Simulation summary

## antiperovskite Rb3AuO
r2SCAN+rVV10 results
formation energy: -0.74 eV per atom

## Ta3Re3N [Fd-3m]
DFT-r2SCAN results
formation energy: -0.49 eV per atom

## PdAg2 [I4/mmm]
r2SCAN+rVV10 results
theoretical band gap: 0.00 eV

## chalcopyrite BeSiAs2 (1 1 0) [I-42d]
DFT-r2SCAN results
surface energy: 1.00 J/m²

## BaIrSi3 [I4mm]
DFT-r2SCAN results
volume: 19.4 Å³ per atom

## CuNb2F14 [C2]
r2SCAN+rVV10 results
remark: the magnetic order is undecided
largest atomic moment: 0.59 μB
magnetisation: 0.05 T
lead of parallel spins over the best other order: 0.0 meV per magnetic atom

## Mg12W11SeO48 [C2]
r2SCANh results
formation energy: -2.53 eV per atom

## ScCo2Zn [Fm-3m]
DFT-r2SCAN results
formation energy: -0.08 eV per atom